Simulation summary

When orthorhombic Cs<sub>2</sub>SrMgSb<sub>2</sub> (Ibam) is calculated with r²SCAN+rVV10, the E<sub>form</sub> is -0.86 eV atom⁻¹.

When orthorhombic MgCu<sub>2</sub>Ge (Cmcm) is calculated with r2SCAN, the E<sub>form</sub> is -0.05 eV atom⁻¹.

We ran r2SCAN on triclinic FeRu<sub>4</sub>Ir<sub>7</sub> (P-1) and found that its E<sub>form</sub> is -0.04 eV atom⁻¹.

When orthorhombic LaGeBi (Cmcm) is calculated with r²SCAN+rVV10, the E<sub>form</sub> is -0.84 eV atom⁻¹.

When hexagonal HfNbCS (P-6m2) is calculated with r2SCAN, the E<sub>form</sub> is -1.22 eV atom⁻¹.

When orthorhombic MgRhIn<sub>3</sub> (Cmcm) is calculated with r2SCAN, the E<sub>form</sub> is -0.24 eV atom⁻¹.

When orthorhombic Mg<sub>2</sub>Ag<sub>3</sub>Ga<sub>2</sub> (Immm) is calculated with r2SCAN, the E<sub>form</sub> is -0.09 eV atom⁻¹.

We ran r2SCAN on orthorhombic BaMgRhIn<sub>3</sub> (Pmma) and found that its E<sub>form</sub> is -0.54 eV atom⁻¹.

We ran r²SCAN+U on triclinic Mg<sub>2</sub>InWO<sub>6</sub> (P1) and found that its E<sub>form</sub> is -2.44 eV atom⁻¹.

When orthorhombic Ti<sub>3</sub>CO<sub>2</sub> (Fddd) is calculated with r2SCAN, the E<sub>form</sub> is -2.19 eV atom⁻¹.

We ran r²SCAN+U on orthorhombic GdBiCr<sub>2</sub>O<sub>8</sub> (Imm2) and found that its E<sub>form</sub> is -2.19 eV atom⁻¹.

We ran r2SCAN on monoclinic TlBa<sub>2</sub>BiO<sub>6</sub> (C2/m) and found that its E<sub>form</sub> is -1.86 eV atom⁻¹.

We ran r²SCAN+U on rhombohedral Li<sub>2</sub>V<sub>3</sub>SbO<sub>8</sub> (R-3m) and found that its E<sub>form</sub> is -2.32 eV atom⁻¹.

When monoclinic K<sub>6</sub>AlP<sub>3</sub> (P2<sub>1</sub>/m) is calculated with r²SCAN+rVV10, the E<sub>form</sub> is -0.55 eV atom⁻¹.

We ran r2SCAN on Mg3In2Ga4 (C2/c) and found that its E<sub>form</sub> is -0.05 eV atom⁻¹.

We ran r2SCAN on Nb6W5Fe (Immm) and found that its E<sub>form</sub> is 0.01 eV atom⁻¹.

We ran r2SCAN on cubic LiGdNiPb (F-43m) and found that its E<sub>form</sub> is -0.43 eV atom⁻¹.

When Sr2InUS6 (R3) is calculated with r²SCAN+rVV10, the E<sub>form</sub> is -1.71 eV atom⁻¹.

When monoclinic KHPO<sub>3</sub>F (P2<sub>1</sub>) is calculated with r2SCAN, the E<sub>form</sub> is -2.28 eV atom⁻¹.

We ran r2SCAN on tetragonal CaY<sub>3</sub>Si<sub>8</sub> (P-4m2) and found that its E<sub>form</sub> is -0.53 eV atom⁻¹.

We ran r2SCAN on orthorhombic Ca<sub>3</sub>PdGa<sub>2</sub> (Pnma) and found that its E<sub>form</sub> is -0.57 eV atom⁻¹.

We ran r2SCAN on monoclinic Sr<sub>2</sub>AuSn<sub>3</sub> (Cm) and found that its E<sub>form</sub> is -0.62 eV atom⁻¹.

We ran r²SCAN+rVV10 on monoclinic C<sub>12</sub>H<sub>14</sub>CaN<sub>2</sub>O<sub>8</sub> (C2/m) and found that its E<sub>form</sub> is -0.70 eV atom⁻¹.

We ran r²SCAN+U on monoclinic Ca<sub>2</sub>ZrVO<sub>6</sub> (C2/m) and found that its E<sub>form</sub> is -3.27 eV atom⁻¹.

When monoclinic Cu<sub>3</sub>(OH)<sub>2</sub>F<sub>4</sub> (P2<sub>1</sub>/c) is calculated with r²SCAN+U, the E<sub>form</sub> is -1.51 eV atom⁻¹.

When ZrIrGe (P-62m) is calculated with r2SCAN, the E<sub>form</sub> is -0.96 eV atom⁻¹.

When tetragonal Ba<sub>2</sub>Sr<sub>2</sub>Pt (P4/mmm) is calculated with r2SCAN, the E<sub>form</sub> is -0.44 eV atom⁻¹.

We ran r2SCAN on trigonal KCoCdH<sub>6</sub> (P312) and found that its E<sub>form</sub> is -0.12 eV atom⁻¹.

We ran r2SCAN on tetragonal SrPd<sub>4</sub>Si<sub>4</sub> (I4/m) and found that its E<sub>form</sub> is -0.65 eV atom⁻¹.

We ran r²SCAN+U on rhombohedral Ba<sub>4</sub>YbMn<sub>3</sub>O<sub>12</sub> (R-3m) and found that its E<sub>form</sub> is -2.68 eV atom⁻¹.

When BaFeF4 (Cmc21) is calculated with r²SCAN+U, the E<sub>form</sub> is -3.38 eV atom⁻¹.

When rhombohedral Sr<sub>2</sub>Pd<sub>6</sub>SnP (R-3m) is calculated with r2SCAN, the E<sub>form</sub> is -0.72 eV atom⁻¹.